Task: estimate the DFT-PBEsol result for NiPd (space group No. 164).
Answer: density of electronic states g(E) within roughly 0.2 eV on either side of the Fermi level 1.713 states/eV per atom, spin polarisation of the electronic states near the Fermi level -58.33 % and largest on-site spin moment 0.802 μ_B

Q: What does DFT-PBE give for Co8RhRu (space group No. 156) (uniaxial strain ε = +2% along [11-20])?
A: The density of electronic states g(E) within roughly 0.2 eV on either side of the Fermi level is 1.045 states/eV per atom, the spin polarisation of the electronic states near the Fermi level is -37.85 %, the largest on-site spin moment is 1.745 μ_B, the ΔE vs. the undeformed cell is 3.811 meV per atom and the axial stress under uniaxial loading (tensile positive) is 5.194 GPa.